{"compound": "Ta5Nb", "space_group": "P2/m", "system": "-1.2% uniaxial strain along [001]", "method": "PET-MAD-S 1.6 (machine-learned potential)", "average volume per atom [Å^3/atom]": 18.1}